compound & space group & functional & remark & formation energy from the elements [eV atom⁻¹] \\
\hline
Mg2Sn2Se3Te & Cm, no. 8 & DFT-PBEsol & - & -0.72 \\
Sc2HfN3 & Immm & DFT-r2SCAN & - & -2.18 \\
Hf2S3Te & P3m1 & DFT-HSE06 & doubtful: it includes the strain energy of another functional's geometry & -1.54 \\
TaMoZn4 & F-43m, no. 216 & DFT-r2SCAN & - & -0.13 \\